Simulation summary

compound  symmetry  case  functional  remark  result
ordered Cd0.5Zn0.5Se  Pmc21, no. 26  -  r²SCAN  doubtful: it includes the strain energy of another functional's geometry  energy of formation -0.79 eV/atom
Ge6TeSe5  Cm, no. 8  neutral germanium monovacancy (V(Ge)) (site 3 of 4), 36-atom cell  GGA-PBEsol  -  mean outward shift of the defect site's first shell of neighbours 0.062 Å; largest shift of a host atom 0.218 Å
ordered Zr0.5Ti0.5Si  Pmn21, no. 31  (010) face, 6.7 Å film  GGA-PBEsol  -  work function 2.73 eV
NiCu2  -  thin (111)-oriented layer, about 13 Å thick  GGA-PBEsol  -  calculated band gap 0.00 eV